DFT results

r²SCAN+D3(BJ) gives Si2HCl5 in No. 14 (uniaxially strained by +3.6% along [001]) a calculated band gap of 5.27 eV.
r²SCAN+rVV10 predicts that NiFe5Cr2 in No. 139 (remark: doubtful) has a volume of 11.6 Å³/atom.
r2SCAN gives BiLaKCsS4 in No. 10 an energy of formation of -1.53 eV/atom.
PBEsol predicts that Sr3CdSb2O9 in P-3m1 has a volume of 13.7 Å³/atom.
HSE06+D3 predicts that C6H4F4Br2As2 in No. 2 has a volume of 16.9 Å³/atom.
HLE16 gives Sc6S2OSe6 in Imm2 (remark: doubtful) a hole mass (harmonic mean over directions) of 7.222 m_e.
PBEsol+DMFT predicts that RhTa4 in No. 87 has a largest lasting moment of a d shell in the paramagnet of 0.031 μB, a largest instantaneous moment of a d shell of 1.272 μB and a mass enhancement of the quasiparticles of 1.018.
rVV10 predicts that C23H11F5Te2S2 in P-1 has a lowest optical phonon at the zone centre (negative if imaginary) of 31.62 cm⁻¹.
PET-OMat-S (machine-learned potential) predicts that Sn2InPd9 in No. 123 has an energy of formation of -0.50 eV/atom.
PBEsol predicts that AlCuPt2 in No. 10 (uniaxially strained by +2% along [001]) has a volume of 14.1 Å³/atom.
optB88-vdW gives IrAg2BaF8 in No. 10 a density of states within about 0.4 eV of the Fermi level of 0.515 states/eV per atom, a spin polarisation near the Fermi level of -30.59 % and a largest spin moment on one atom of 0.538 μB.
r2SCAN predicts that AgAl5 in No. 51 has a density of states within about 0.4 eV of the Fermi level of 0.341 states/eV per atom.
PET-OMAD-S (machine-learned potential) gives Pb4Ag3AuBa2 in No. 115 a lowest optical phonon at the zone centre (negative if imaginary) of -26.90 cm⁻¹.
r²SCAN+D3(BJ) gives Pt4SnS10 in No. 12 (at 3 GPa) a lattice constant a of 20.86 Å, a lattice constant b of 3.562 Å, a lattice constant c of 7.920 Å, a density of 7.421 g/cm³ and a mean distance to the nearest neighbour of 2.390 Å.
PET-OMat-S (machine-learned potential) predicts that VB4 in Immm has a bulk modulus of 250 GPa.
AFQMC gives NaHTe in No. 11 a cohesive energy of 2.442 eV/atom.
r2SCAN predicts that BiTi2Sc2Sb in No. 63 has a volume of 21.5 Å³/atom.
revM06 predicts that Cs4CdZnSi2 in C2/m has a calculated band gap of 2.02 eV.
PBEsol predicts that Fr2CuCl5 in P4/mmm (-0.75% biaxial strain in the (001) plane) (remark: doubtful: the k-mesh, or the interpolation on it, may be too coarse) has a net moment of 0.09 μB/atom.
SevenNet-0 (machine-learned potential) gives Ti2MgHfSb2 in No. 107 a shear modulus (Hill average) of 6.44 GPa, a Young's modulus (Hill average) of 18.77 GPa, an elastic constant C11 of 80.37 GPa, an elastic constant C12 of 55.87 GPa, an elastic constant C13 of 72.88 GPa and an elastic constant C33 of 127.2 GPa.
SCAN gives AlAgGeO4 in No. 82 (+2.4% biaxial strain parallel to (001)) a mean electron mass of 0.46 m_e.
PET-OMat-S (machine-learned potential) predicts that Cr2HfN in No. 71 has a transverse speed of sound in a polycrystal of 2.519 km/s and an elastic Debye temperature of 354.7 K.
HSE06 predicts that LaYMn4Si4 in Cmmm has a calculated band gap of 0.00 eV.
PBEsol predicts that Fe9Al8In4 in P1 (+2.25% biaxial strain in the (100) plane) has a volume of 14.7 Å³/atom.